DFT results

| Compound | System | Functional | Remark | Result |
|---|---|---|---|---|
| RuF5 + SiHCl3 → Ru(SiCl3)F4 + HF (silylation, gas phase) | - | transition-state theory with Eckart tunneling on PBE0-D3(BJ)//ωB97X-D3(BJ) | not checked against measurements; a far lower saddle may exist | log10 of the rate constant in cm³ molecule⁻¹ s⁻¹ (100 °C, high-pressure limit) -22.6; log10 of the rate constant in cm³ molecule⁻¹ s⁻¹ (200 °C, high-pressure limit) -21.1; log10 of the rate constant in cm³ molecule⁻¹ s⁻¹ (300 °C, high-pressure limit) -20.0; log10 of the rate constant in cm³ molecule⁻¹ s⁻¹ (400 °C, high-pressure limit) -19.2 |
| reaction of SiBr$_2$I$_2$ with HI to form SiBrI$_3$ and HBr in the gas phase | - | transition-state theory with Eckart tunneling on PBE0-D3(BJ)//ωB97X-D3(BJ) | the same calculation in ωB97M-V missed its lab check on rates | log10 of the rate constant in cm³ molecule⁻¹ s⁻¹ (100 °C, high-pressure limit) -34.7; log10 of the rate constant in cm³ molecule⁻¹ s⁻¹ (200 °C, high-pressure limit) -30.2; log10 of the rate constant in cm³ molecule⁻¹ s⁻¹ (300 °C, high-pressure limit) -27.3; log10 of the rate constant in cm³ molecule⁻¹ s⁻¹ (400 °C, high-pressure limit) -25.2 |
| RhCl3 + HN(CH3)2 → Rh(N(CH3)2)Cl2 + HCl (protonolysis, gas phase) | - | transition-state theory with Eckart tunneling on r²SCAN-D4//ωB97X-D3(BJ) | the same calculation in ωB97M-V missed its lab check on rates; a ground state's spin is unsure; needs a change of spin, so may be far slower; overstated, as the saddle lies below the reactants; the pair may be trapped as a complex | log10 of the rate constant in cm³ molecule⁻¹ s⁻¹ (100 °C, singlet path, high-pressure limit) -9.4; log10 of the rate constant in cm³ molecule⁻¹ s⁻¹ (200 °C, singlet path, high-pressure limit) -9.6; log10 of the rate constant in cm³ molecule⁻¹ s⁻¹ (300 °C, singlet path, high-pressure limit) -10.1; log10 of the rate constant in cm³ molecule⁻¹ s⁻¹ (400 °C, singlet path, high-pressure limit) -10.6 |
| reaction of TaCl$_4$F with HF to form TaCl$_3$F$_2$ and HCl in the gas phase | - | transition-state theory with Eckart tunneling on ωB97M-V//ωB97X-D3(BJ) | this method missed its lab check on rates; overstated, as the saddle lies below the reactants | log10 of the rate constant in cm³ molecule⁻¹ s⁻¹ (100 °C, high-pressure limit) -12.2; log10 of the rate constant in cm³ molecule⁻¹ s⁻¹ (200 °C, high-pressure limit) -12.3; log10 of the rate constant in cm³ molecule⁻¹ s⁻¹ (300 °C, high-pressure limit) -12.3; log10 of the rate constant in cm³ molecule⁻¹ s⁻¹ (400 °C, high-pressure limit) -12.3 |
| gas-phase abstraction Al(CH3CH(CH3)O)(CH3)2 + CF3 → Al(CH3CH(CH3)O)(CH2)(CH3) + CHF3 | - | transition-state theory with Eckart tunneling on ωB97M-V//ωB97X-D3(BJ) | - | log10 of the rate constant in cm³ molecule⁻¹ s⁻¹ (100 °C, high-pressure limit) -18.8; log10 of the rate constant in cm³ molecule⁻¹ s⁻¹ (200 °C, high-pressure limit) -18.2; log10 of the rate constant in cm³ molecule⁻¹ s⁻¹ (300 °C, high-pressure limit) -17.7; log10 of the rate constant in cm³ molecule⁻¹ s⁻¹ (400 °C, high-pressure limit) -17.3 |
| vapor-phase ligand metathesis of BCl(CH$_2$CH$_3$)$_2$ with Zn(C$_2$H$_5$)$_2$ giving B(CH$_2$CH$_3$)$_3$ and Zn(C$_2$H$_5$)Cl | - | transition-state theory with Eckart tunneling on PW6B95-D3(BJ)//ωB97X-D3(BJ) | not checked against measurements; overstated, as the saddle lies below the reactants | log10 of the rate constant in cm³ molecule⁻¹ s⁻¹ (100 °C, high-pressure limit) -17.2; log10 of the rate constant in cm³ molecule⁻¹ s⁻¹ (200 °C, high-pressure limit) -17.0; log10 of the rate constant in cm³ molecule⁻¹ s⁻¹ (300 °C, high-pressure limit) -16.8; log10 of the rate constant in cm³ molecule⁻¹ s⁻¹ (400 °C, high-pressure limit) -16.6 |
| reaction of RuCl4 with N2H4 to form Ru(NH2NH)Cl3 and HCl in the gas phase | - | transition-state theory with Eckart tunneling on PW6B95-D3(BJ)//ωB97X-D3(BJ) | the same calculation in ωB97M-V missed its lab check on rates; in ωB97M-V at 300 °C it's limited by collisions, so only an upper bound; a ground state's spin is unsure; needs a change of spin, so may be far slower; overstated, as the saddle lies below the reactants | log10 of the rate constant in cm³ molecule⁻¹ s⁻¹ (100 °C, triplet path, high-pressure limit) -9.4; log10 of the rate constant in cm³ molecule⁻¹ s⁻¹ (200 °C, triplet path, high-pressure limit) -9.4; log10 of the rate constant in cm³ molecule⁻¹ s⁻¹ (300 °C, triplet path, high-pressure limit) -9.5; log10 of the rate constant in cm³ molecule⁻¹ s⁻¹ (400 °C, triplet path, high-pressure limit) -9.8 |
| gas-phase insertion MoHCp(CO)3 + SiH2 → Mo(SiH3)Cp(CO)3 | - | transition-state theory with Eckart tunneling on PW6B95-D3(BJ)//ωB97X-D3(BJ) | the same calculation in ωB97M-V missed its lab check on rates; a lower saddle may exist; one step's saddle wasn't found in DFT; overstated, as the saddle lies below the reactants; may be far slower at low pressure | log10 of the rate constant in cm³ molecule⁻¹ s⁻¹ (100 °C, high-pressure limit) -9.4; log10 of the rate constant in cm³ molecule⁻¹ s⁻¹ (200 °C, high-pressure limit) -9.3; log10 of the rate constant in cm³ molecule⁻¹ s⁻¹ (300 °C, high-pressure limit) -9.3; log10 of the rate constant in cm³ molecule⁻¹ s⁻¹ (400 °C, high-pressure limit) -9.3 |
| bimolecular gas-phase abstraction step GeH$_3$ + HfI$_4$ → GeH$_3$I + HfI$_3$ | - | transition-state theory with Eckart tunneling on PW6B95-D3(BJ)//ωB97X-D3(BJ) | not checked against measurements; part of the path wasn't followed, so the barrier may be higher; strong spin-orbit coupling is left out | log10 of the rate constant in cm³ molecule⁻¹ s⁻¹ (100 °C, high-pressure limit) -19.3; log10 of the rate constant in cm³ molecule⁻¹ s⁻¹ (200 °C, high-pressure limit) -18.1; log10 of the rate constant in cm³ molecule⁻¹ s⁻¹ (300 °C, high-pressure limit) -17.3; log10 of the rate constant in cm³ molecule⁻¹ s⁻¹ (400 °C, high-pressure limit) -16.7 |
| reaction of WCl$_6$ with HBr to form WBrCl$_5$ and HCl in the gas phase | - | transition-state theory with Eckart tunneling on r²SCAN-D4//ωB97X-D3(BJ) | the same calculation in ωB97M-V missed its lab check on rates | log10 of the rate constant in cm³ molecule⁻¹ s⁻¹ (100 °C, high-pressure limit) -29.2; log10 of the rate constant in cm³ molecule⁻¹ s⁻¹ (200 °C, high-pressure limit) -25.6; log10 of the rate constant in cm³ molecule⁻¹ s⁻¹ (300 °C, high-pressure limit) -23.2; log10 of the rate constant in cm³ molecule⁻¹ s⁻¹ (400 °C, high-pressure limit) -21.5 |
| vapor-phase ligand metathesis of WH(O)Cl$_3$ with AlH$_3$ giving WH$_2$(O)Cl$_2$ and AlH$_2$Cl | - | transition-state theory with Eckart tunneling on r²SCAN-D4//ωB97X-D3(BJ) (ωB97X-V for some structures) | not checked against measurements; overstated, as the saddle lies below the reactants | log10 of the rate constant in cm³ molecule⁻¹ s⁻¹ (100 °C, high-pressure limit) -11.8; log10 of the rate constant in cm³ molecule⁻¹ s⁻¹ (200 °C, high-pressure limit) -12.0; log10 of the rate constant in cm³ molecule⁻¹ s⁻¹ (300 °C, high-pressure limit) -12.1; log10 of the rate constant in cm³ molecule⁻¹ s⁻¹ (400 °C, high-pressure limit) -12.2 |
| reaction of Al(C$_2$H$_5$)$_2$(CH$_3$O) with CH$_3$OH to form Al(C$_2$H$_5$)(CH$_3$O)$_2$ and C$_2$H$_6$ in the gas phase | - | transition-state theory with Eckart tunneling on PW6B95-D3(BJ)//ωB97X-D3(BJ) | the same calculation in ωB97M-V missed its lab check on rates; overstated, as the saddle lies below the reactants | log10 of the rate constant in cm³ molecule⁻¹ s⁻¹ (100 °C, high-pressure limit) -13.0; log10 of the rate constant in cm³ molecule⁻¹ s⁻¹ (200 °C, high-pressure limit) -13.4; log10 of the rate constant in cm³ molecule⁻¹ s⁻¹ (300 °C, high-pressure limit) -13.6; log10 of the rate constant in cm³ molecule⁻¹ s⁻¹ (400 °C, high-pressure limit) -13.7 |
| gas-phase ligand exchange Ru(acac)2(CO)2 + SiH(CH3)3 → RuH(acac)(CO)2 + Si(CH3)3(OC(CH3)(CHC(CH3)(O))) | acac: acetylacetonate | transition-state theory with Eckart tunneling on PW6B95-D3(BJ)//ωB97X-D3(BJ) | not checked against measurements; part of the path wasn't followed, so the barrier may be higher | log10 of the rate constant in cm³ molecule⁻¹ s⁻¹ (100 °C, high-pressure limit) -25.9; log10 of the rate constant in cm³ molecule⁻¹ s⁻¹ (200 °C, high-pressure limit) -23.8; log10 of the rate constant in cm³ molecule⁻¹ s⁻¹ (300 °C, high-pressure limit) -22.3; log10 of the rate constant in cm³ molecule⁻¹ s⁻¹ (400 °C, high-pressure limit) -21.3 |
| the gas-phase abstraction Rh(MeCp)(chd) + F → Rh(cyclo[C(CH2)CHCHCHCH])(chd) + HF | chd: 1,3-cyclohexadiene | transition-state theory with Eckart tunneling on PBE0-D3(BJ)//ωB97X-D3(BJ) | not checked against measurements; in ωB97M-V at 300 °C it's limited by collisions, so only an upper bound; overstated, as the saddle lies below the reactants | log10 of the rate constant in cm³ molecule⁻¹ s⁻¹ (100 °C, high-pressure limit) -9.3; log10 of the rate constant in cm³ molecule⁻¹ s⁻¹ (200 °C, high-pressure limit) -9.2; log10 of the rate constant in cm³ molecule⁻¹ s⁻¹ (300 °C, high-pressure limit) -9.2; log10 of the rate constant in cm³ molecule⁻¹ s⁻¹ (400 °C, high-pressure limit) -9.2 |
| gas-phase reaction HfCp2Cl2 + SiH(OSiH3)3 → HfHCpCl2 + Si(OSiH3)3(cyclo[CHCHCHCHCH]) | second reactant: a molecular model of a hydride; surface modeled: silica | transition-state theory with Eckart tunneling on r²SCAN-D4//ωB97X-D3(BJ) | not checked against measurements | log10 of the rate constant in cm³ molecule⁻¹ s⁻¹ (100 °C, high-pressure limit) -38.6; log10 of the rate constant in cm³ molecule⁻¹ s⁻¹ (200 °C, high-pressure limit) -34.0; log10 of the rate constant in cm³ molecule⁻¹ s⁻¹ (300 °C, high-pressure limit) -31.0; log10 of the rate constant in cm³ molecule⁻¹ s⁻¹ (400 °C, high-pressure limit) -28.8 |
| HfI$_4$ + SiH$_2$Cl$_2$ → Hf(SiHCl$_2$)I$_3$ + HI (silylation, gas phase) | - | transition-state theory with Eckart tunneling on r²SCAN-D4//ωB97X-D3(BJ) | not checked against measurements | log10 of the rate constant in cm³ molecule⁻¹ s⁻¹ (100 °C, high-pressure limit) -39.4; log10 of the rate constant in cm³ molecule⁻¹ s⁻¹ (200 °C, high-pressure limit) -34.1; log10 of the rate constant in cm³ molecule⁻¹ s⁻¹ (300 °C, high-pressure limit) -30.6; log10 of the rate constant in cm³ molecule⁻¹ s⁻¹ (400 °C, high-pressure limit) -28.1 |